Simulation summary

silylated SiO$_2$ (α-cristobalite, (101) face) with 2.4 –OSi(CH₃)₃ and 2.4 residual OH per nm², C atom (in C5H8O2; bonded to H and 2 C) of reacted acetylacetone (enol) (turned into C6H11O2 (with CH3 from the slab, on Si)), coverage 0.61 per nm² | PBEsol ΔSCF on r2SCAN+rVV10 geometries (remark: not checked against measurements; one of several forms of this termination; other products may be lower) | C 1s CLS vs. gaseous acetylacetone (C site bonded to H and 2 C) -1.78 eV